DFT results

Formula & Space group & Functional & Result \\
\hline
Sr₃Cu₂Si₃ & Cmcm, #63 & r²SCAN & electrical resistivity of a square nanowire 8 nm wide at 300 K (r2SCAN, with any SOC correction) 41.6 μΩ cm; Drude relaxation time at 300 K (r2SCAN, with any spin-orbit correction) 9.5 fs; phonon contribution to the resistivity at 77 K from Ziman's formula with the r2SCAN functional and any spin-orbit coupling (SOC) correction 12.24 μΩ cm; Drude plasma energy at the r2SCAN level, with any correction for the spin-orbit interaction 2.58 eV; relative increase in electron-phonon resistivity with temperature at 300 K in r²SCAN (spin-orbit correction included, if any) 0.365 % per K; maximum-to-minimum directional resistivity ratio from r2SCAN with any spin-orbit coupling correction 7.92 \\
HfSnO₄ & P2/c, #13 & PBE0 & cell volume per atom 12.1 Å³ per atom \\